Task: estimate the PBEsol result for InSb (space group Immm) ((100) biaxial strain, ε∥ = -1.5%, ε⊥ = 0).
Answer: density of states within about 0.2 eV of the Fermi energy 0.392 states/eV per atom, ⟨vF⟩ 12.74 10⁵ m/s, strain energy 6.459 meV per atom and mean in-plane stress σ∥ (positive = tensile) -2.119 GPa